## Ga<sub>2</sub>AuTi (101) surface (P4/mmm)
DFT (r2SCAN) results
surface energy: 1.4 J/m2

## K<sub>7</sub>Cs (110) surface (Fm-3m)
DFT (r2SCAN) results
surface energy: 0.1 J/m2

## In<sub>3</sub>Sc<sub>8</sub>Ca<sub>3</sub>S<sub>16</sub> (10-11) surface (P6<sub>3</sub>/mmc)
r2SCAN+rVV10 results
surface energy: 0.8 J/m2

## TaHfSc<sub>2</sub>NaN<sub>5</sub> (001) surface (Cm)
DFT (r2SCAN) results
surface energy: 1.5 J/m2

## NiZr<sub>3</sub> (112) surface (I-42m)
DFT (r2SCAN) results
surface energy: 1.7 J/m2

## SiC<sub>2</sub>H<sub>4</sub>F<sub>4</sub> (4-50) surface (P-1)
r2SCAN+rVV10 results
surface energy: 0.1 J/m2

## Al<sub>3</sub>CoTi<sub>2</sub> (20-21) surface (P6<sub>3</sub>/mmc)
DFT (r2SCAN) results
surface energy: 1.9 J/m2

## PrIrTe (F-43m), (100) surface
r2SCAN+rVV10 results
surface energy: 1.1 J/m2

## HgAu<sub>7</sub> (001) surface (I4/mmm)
DFT (r2SCAN) results
surface energy: 0.8 J/m2

## TiZnNa<sub>2</sub>S<sub>4</sub> (101) surface (I-4)
DFT (r2SCAN) results
surface energy: 0.4 J/m2

## TiDy<sub>10</sub>Si<sub>9</sub>O<sub>34</sub> (11-1) surface (Cm)
DFT (r2SCAN) results
remark: may be polar
surface energy: 1.5 J/m2

## Sn<sub>5</sub>Ga<sub>3</sub>Ir<sub>8</sub>Ta<sub>8</sub>Li<sub>3</sub> (11-20) surface (R3m)
DFT (r2SCAN) results
surface energy: 2.3 J/m2